We ran r²SCAN on ScAsTe(100) (P4/nmm) (film thickness 5.8 Å) and found that its avg. NN distance r<sub>NN</sub> is 2.874 Å, its height difference between the highest and lowest nuclei in the film is 4.154 Å and its min. internuclear distance is 2.755 Å.
When the (100) surface of MoRu2Ni (Imm2) (5.4 Å film) is calculated with r²SCAN, the avg. NN distance r<sub>NN</sub> is 2.497 Å, the height difference between the highest and lowest nuclei in the film is 3.822 Å and the min. internuclear distance is 2.462 Å.
We ran r²SCAN on the (010) surface of HfRhAs (Pnma) (7.8 Å film) and found that its avg. NN distance r<sub>NN</sub> is 2.527 Å, its height difference between the highest and lowest nuclei in the film is 6.481 Å and its min. internuclear distance is 2.399 Å.
When a (110) surface slab of Ru<sub>3</sub>MoSi<sub>2</sub> (thickness t ≈ 8 Å (ordered-cell indices), Pt substitution at the outermost Ru sites) is calculated with PBEsol, the avg. NN distance r<sub>NN</sub> is 2.456 Å, the thickness t measured between outermost atomic centres is 6.558 Å and the distance from a substituted site to the nearest host atom in the film is 2.399 Å.
When Y<sub>2</sub>Mg<sub>4</sub>Ca<sub>3</sub>(10-10) (P-3m1) (film thickness 9.5 Å) is calculated with r²SCAN, the avg. NN distance r<sub>NN</sub> is 3.287 Å, the height difference between the highest and lowest nuclei in the film is 7.760 Å and the min. internuclear distance is 3.181 Å.
When ZrSc<sub>2</sub>N<sub>2</sub>(11-20) (R-3m) (film thickness 11.2 Å) is calculated with r²SCAN, the avg. NN distance r<sub>NN</sub> is 2.156 Å, the height difference between the highest and lowest nuclei in the film is 9.758 Å and the min. internuclear distance is 2.020 Å.
We ran r²SCAN on BiZrY(100) (P4/nmm) (film thickness 8.6 Å) and found that its avg. NN distance r<sub>NN</sub> is 3.116 Å, its height difference between the highest and lowest nuclei in the film is 6.962 Å and its min. internuclear distance is 3.037 Å.
We ran r²SCAN on Zn<sub>2</sub>Zr<sub>3</sub>O(001) (P4<sub>1</sub>32) (film thickness 5.4 Å) and found that its avg. NN distance r<sub>NN</sub> is 2.299 Å, its height difference between the highest and lowest nuclei in the film is 4.722 Å and its min. internuclear distance is 2.082 Å.
When Ga<sub>3</sub>RhIr<sub>2</sub>Mg<sub>3</sub>(10-10) (P-62m) (film thickness 6.3 Å) is calculated with r²SCAN, the avg. NN distance r<sub>NN</sub> is 2.563 Å, the height difference between the highest and lowest nuclei in the film is 4.810 Å and the min. internuclear distance is 2.496 Å.
When C14 Fe<sub>2</sub>Hf(10-10) (P6<sub>3</sub>/mmc) (film thickness 4.2 Å) is calculated with r²SCAN, the avg. NN distance r<sub>NN</sub> is 2.534 Å, the height difference between the highest and lowest nuclei in the film is 2.904 Å and the min. internuclear distance is 2.387 Å.
When the (100) surface of CaCu2GeSe4 (I-42m) (15.2 Å film) is calculated with HSE06, the avg. NN distance r<sub>NN</sub> is 2.432 Å, the height difference between the highest and lowest nuclei in the film is 15.10 Å and the min. internuclear distance is 2.335 Å.
When the (110) surface of Mo8Cr (I4/mmm) (13.1 Å film) is calculated with r²SCAN, the avg. NN distance r<sub>NN</sub> is 2.628 Å, the height difference between the highest and lowest nuclei in the film is 10.84 Å and the min. internuclear distance is 2.573 Å.